Within LDA, 1 Nb_Mg + 3 Li_Mg in 16-formula-unit rock-salt MgO (lowest arrangement found, stress-free, space group Fmm2, pseudocubic axes a ≤ b ≤ c) (remark: not checked against measurements; includes local shifts around the defects) is found to have a mean polar off-centring of magnesium along the a axis of 0.000 Å, a mean Mg polar displacement along the b axis of 0.006 Å, a mean Mg polar displacement along the c axis of 0.006 Å and an ionic polarization calculated from formal charges of 1.2 μC/cm2.